First-principles data

Within LDA, the (110) facet of cadmium(II) oxide (Fm3̄m) (film thickness 8.5 Å) is found to have a surface energy of 1.80 J/m2. Measurements on CdO (Fm-3m) find a mean surface energy of 0.5 J/m² (rough surface enthalpy from heat of dissolution of powder, heat of solution calorimetry).

The (110) facet of zinc-blende aluminium phosphide (F4̄3m) (film thickness 3.9 Å) was studied in GGA-PBEsol, where its surface energy equals 0.81 J/m2.